Computed values

Within DFT-r2SCAN, a Ga atom (bonded to 4 O; 3.09 Å from the defect) at interstitial H (charge +1; as a hydroxyl; nearest metals Ga at 2.4 Å, In at 2.6 Å, Ga at 3.1 Å, Ga at 3.2 Å and In at 3.2 Å) in amorphous indium gallium oxide with an atomic In:Ga ratio of 1:2 (remark: not checked against measurements; a learned potential made the glass; includes a lasting rearrangement of the glass; without the cell's charged background, about 0.2 eV higher per unit of positive charge; with the core hole its sign may differ) is found to have an initial-state contribution to the Ga 1s binding energy shift from the average over Ga atoms in the defect-free film of -0.09 eV and a Ga 1s binding energy shift in the initial-state approximation, relative to the same atom without the defect of 0.09 eV.
The ligand transfer O* + POCl3 → O-POCl2* + Cl*, which hands Cl to a top Zn atom (originally bonded to 3 O) on bare wurtzite ZnO(10-10) (1.34 nm² cell) was studied in r2SCAN+rVV10 (remark: not checked against measurements), where its E_ads of the reactant prior to reaction (more negative = stronger binding) equals -1.09 eV and its energy change from the separated reactants to the product equals -3.49 eV.
The recoil ejection of HfCl(OH2) from the surface of amorphous HfO2 with 6.7 OH per nm², then modified (added HCl: 3.3 per nm²) (kick along the outward normal to the group fragment of 1 Hf, 1 Cl, 1 O and 2 H as a whole, which has 5 Hf-O bonds to the surface and whose Hf lies 2.37 Å below the highest atom, 1.19 nm² cell at 0 K) was studied in PBEsol on r2SCAN geometries (remark: not checked against measurements; a learned potential made the glass), where its frozen-atom removal energy (to take neutral fragment of 1 Hf, 1 Cl, 1 O and 2 H far away with every atom frozen) equals 19.82 eV.
Ca_Sn in rutile tin dioxide (P4₂/mnm) (charge 0, spin 1, about C2v symmetry, nucleus: Ca with 6 O at 2.17 to 2.38 Å, part of the defect, 2.38 Å from the atom with the most spin) was studied in r2SCAN on HSE06 geometries, where its calcium-43 NQCC equals -4.16 MHz and its Voronoi spin population of the atom equals -0.009 electrons.
the Langmuir–Hinshelwood step TiI* + H* → Ti* + HI* on the Si/Ti-terminated (0001) face of Ti₅Si₃ was studied in r2SCAN+rVV10//rev-vdW-DF2 (remark: this method puts whole depositions too far uphill; run without spin, with rev-vdW-DF2's change with spin added; the program warned about an electronic state), where its reaction energy at infinite separation of the adsorbed species equals 3.29 eV.
Within DFT-r2SCAN, Au_Nb in niobium carbide (Fm3̄m) (rich limits from the elemental reference phases or the onset of spontaneous vacancy formation, neglecting secondary compound phases) (remark: not checked against measurements) is found to have an Au impurity formation energy in the Nb-rich limit, referenced to bulk Au of 5.50 eV and an Au impurity formation energy in the C-rich limit, referenced to bulk Au of 5.43 eV.
Within r2SCAN+rVV10, the band of the rock of CH3 bonded to Si (mixed with the antisymmetric Si-C stretch of CH3 bonded to Si; the 3rd highest in wavenumber of 3 such; 2 modes per cell) at the reacting site after the step Si-H* + SiMe3Cl → Si-SiMe3* + HCl on H/Si(100)-(2×1) at 1 ML coverage (one H on each dimerized Si) (A_cell = 1.2 nm²) (remark: the product may have lower forms) is found to have an ω_harm (intensity-weighted mean) of 687 cm^-1 and a ν̃_harm with H replaced by ²H of 530 cm^-1.
The band of the O-H stretch of hydrogen-bonded OH bonded to Si (the higher in wavenumber of 2 such; one mode per cell) at the reacting site after the step O-SiMe3* + SiH2(NEt2)2 → O-SiH2(NEt2)* + SiMe3(NEt2) (earlier: SiMe3(NMe2) binds at O-H and loses NMe2 as HNMe2) on OH-terminated α-cristobalite SiO₂(101) with 4.9 single Si-OH groups per nm² (A_cell = 1.6 nm²) was studied in DFT-PBEsol (remark: such values missed their lab check in r2SCAN+rVV10; the product may have lower forms), where its harmonic vibrational wavenumber ν̃ equals 3254 cm^-1.
Within G0W0@ωB97X-D3(BJ)//ωB97X-D3(BJ), gaseous NbFCl3 (name: trichlorofluoroniobium) (remark: not checked against measurements) is found to have a binding energy of occupied level 13 counted down from the HOMO, degenerate levels counted once of 36.2 eV.
Interstitial H in zinc-blende ZnS (F-43m) (net spin 1 μB at charge 0 and 0 μB at charge -1) was studied in r2SCAN + one-dimensional multiphonon theory with HSE06 coupling (remark: one charge is never the lowest (negative U); from an extrapolated curve; other routes probably dominate; such values missed their lab check badly, and real capture can be far faster), where its hole trapping cross-section at 300 K, direct multiphonon mechanism, trap charge -1 before capture equals 4.6e-16 cm².
Within r2SCAN + defect scattering theory, an added Ge atom in CoSi2 (Fm-3m) (having taken the site of one Co, which it pushed off) (remark: not checked against measurements; less reliable, as a host atom has left its site; probably only metastable against splitting into two defects) is found to have a residual resistivity increase per at.% of defects, dilute limit of 16.3 μΩ cm per at.%.
Within DFT-r2SCAN, the Hf_La–N_O center in A-lanthanum oxide (charge 0, on the O site with 4 La at 2.37 to 2.45 Å, atom: N with 1 Hf at 1.96 Å and 3 La at 2.39 Å, part of the defect) is found to have a net Bader charge on N in the ground state of -1.65 e.
Within DFT-r2SCAN, a Zn atom (bonded to 4 O; 3.48 Å from the defect) at an O vacancy holding one H (charge -1; as H on metal; the missing O was bonded to 1 In and 2 Zn; nearest metals Zn at 1.7 Å, In at 1.9 Å, Zn at 2.0 Å, Zn at 3.1 Å and Zn at 3.4 Å) in amorphous indium zinc oxide with an atomic In:Zn ratio of 1:1 (remark: not checked against measurements; a learned potential made the glass; it may ionize in a larger cell; metals trap two of the electrons, and in HSE06 such forms are almost never as stable as charge +1; without the cell's charged background, about 0.2 eV higher per unit of positive charge; with the core hole its sign may differ) is found to have an initial-state contribution to the Zn 1s binding energy shift from the average over Zn atoms in the defect-free film of 0.31 eV and a Zn 1s binding energy shift in the initial-state approximation, relative to the same atom without the defect of -0.01 eV.
an IrO₂(110)/BaTiO₃(001)/IrO₂(110) capacitor (P4mm film, O-terminated electrodes) under short-circuit conditions (11 cation planes thick, ending in TiO2, rutile IrO2 strained to fit the film, abrupt single-domain model, polarity named as it started, planes counted from the interface that the polarization points away from) was studied in r2SCAN+rVV10 (remark: not checked against measurements; the film didn't stay uniform, so its phase and any polarization are only the starting ones), where its layer-resolved density of states at EF for cation layer 1 equals 0.038 per eV per cation, its layer-resolved density of states at EF for cation layer 2 equals 0.00079 per eV per cation, its layer-resolved density of states at EF for cation layer 3 equals 0.00054 per eV per cation, its layer-resolved density of states at EF for cation layer 4 equals 1.2e-05 per eV per cation, its layer-resolved density of states at EF for cation layer 5 equals 3.2e-05 per eV per cation and its layer-resolved density of states at EF for cation layer 6 equals 5.1e-07 per eV per cation.
A Zn atom (bonded to 4 O at 1.92 to 2.00 Å) in amorphous gallium zinc oxide with an atomic Ga:Zn ratio of 1:2 (sample 5, generated by quenching, no defect introduced) was studied in r2SCAN with semicore states (remark: such values missed their lab check; a learned potential made the glass), where its C_Q(⁶⁷Zn) equals -13.2 MHz.
Within DFT-r2SCAN, an O atom (bonded to 1 In and 2 Zn; 4.00 Å from the defect) at an O vacancy with one H 3.6 Å away (charge -1; as H on metal; the missing O was bonded to 1 In, 2 Ga and 1 Zn; the metals nearest to the vacant site are Ga at 1.3 Å, In at 1.7 Å, Zn at 2.7 Å, Ga at 3.1 Å and Zn at 3.3 Å) in amorphous multicomponent oxide with In, Ga and Zn cations in a mole ratio of 2:1:3 (remark: not checked against measurements; a learned potential made the glass; metals trap two of the electrons, and in HSE06 such forms are almost never as stable as charge +1; without the cell's charged background, about 0.2 eV higher per unit of positive charge; with the core hole its sign may differ) is found to have an initial-state contribution to the O 1s binding energy shift from the average over O atoms in the defect-free film of -0.13 eV and an O 1s binding energy shift in the initial-state approximation, relative to the same atom without the defect of -0.04 eV.
A Zn atom (bonded to 4 O; to 5 O without the defect; 3.47 Å from the defect) at interstitial H (charge -1; as a hydroxyl; nearest metals Zn at 2.3 Å, Zn at 2.4 Å, In at 2.8 Å, Zn at 3.0 Å and In at 3.0 Å) in amorphous indium zinc oxide with an atomic In:Zn ratio of 1:2 was studied in LAK on r2SCAN geometries (remark: such values missed their lab check; a learned potential made the glass; it may ionize in a larger cell; metals trap two of the electrons, and in HSE06 such forms are almost never as stable as charge +1; the sign means little, as η is near 1), where its C_Q(⁶⁷Zn) equals 21.1 MHz.
gaseous Cu(nacnac)(PF3)⁻ (doublet, anion of: (N,N'-dimethyl-2,4-pentanediiminato)(trifluorophosphine)copper) was studied in ωB97X-D3(BJ), where its center-to-ligand Cu-N separation equals 1.988 Å, its Cu–P interatomic distance equals 2.216 Å, its angle N-Cu-N equals 98 deg, its narrowest N–Cu–P angle equals 130 deg and its maximum N–Cu–P valence angle equals 132 deg.
the Mo(110)/wz-Al₀.₆₇Sc₀.₃₃N(0001)/Mo(110) heterostructure under short-circuit conditions (8 cation planes thick, ordered alloy with zigzag chains of the rarer cation, at +1% biaxial strain, bcc Mo strained to fit the film, abrupt single-domain model) was studied in PBEsol with a finer k-mesh on r2SCAN+rVV10 geometries (remark: the same calculation in HSE06 missed its lab check), where its EC − EF at the interface that the polarisation points away from equals 0.72 eV, its electron Schottky barrier height with polarization pointing toward the interface equals 1.00 eV, its φBp at the interface where P points from the electrode into the film equals 1.92 eV and its hole injection barrier at the electrode to which the polarization points equals 1.64 eV.
Within HISS, the N_O–Zn_Ga center in IGZO (P2/m) (ordered cations, at the O site with nearest neighbours 2 Ga + 2 Zn (d_avg = 2.03 Å), spin moment 1 μB in the -1 charge state and 0 μB in the -2 charge state) (remark: the pair isn't bound at some charges; such values missed their lab check) is found to have a luminescence band width at 0 K for capture of a hole by the defect with charge -2 of 0.43 eV.
Within r2SCAN-D4//ωB97X-D3(BJ), the gas-phase oxidative addition Ir(EtCp)(CO) + NH3 → IrH(EtCp)(NH2)(CO) (remark: the same calculation in ωB97M-V missed its lab check on transition metals' reaction enthalpies; strong spin-orbit coupling is left out) is found to have an enthalpy change of the reaction at 298 K of -142.9 kJ mol⁻¹.
gaseous Ru(EtCp)Me(CO) (name: carbonyl(ethylcyclopentadienyl)(methyl)ruthenium) was studied in binary-encounter-Bethe (BEB) theory on G0W0 levels//ωB97X-D3(BJ) (remark: not checked against measurements), where its peak electron-impact TICS equals 31.3 Å² and its peak position of the electron-impact ionization cross section equals 74 eV.
A C atom (bonded to 3 H and B, and to Ni of the surface) of intact adsorbed BMe3 on bare NiSi(010), in the setting Pnma, whose b is the shortest axis (coverage 0.89 per nm²) was studied in r2SCAN on r2SCAN+rVV10 geometries (remark: the thin slab distorts; the surface is metastable, as it has a lower form), where its C Bader charge (ground state) equals -0.66 e, its Bader charge on core-ionised C, counting the hole's positive charge equals -1.36 e and its core-hole-induced increase in the adsorbate's Bader electron count (overestimates CT) equals 0.56.
NH₃-mediated water attack that cleaves the Si–O bond of Si(CH₃)(OH)₂-OSi(OH)₃ (a molecular model of a low-κ organosilicate) in aqueous solution (3 extra explicit H2O, [etchant] = 1 M, associative pathway) was studied in B3LYP-D4/C-PCM (remark: this method missed its lab check), where its G(top) − G(bottom) at 25 °C for the two points that set the ωB97M-V barrier equals 65.8 kJ mol⁻¹.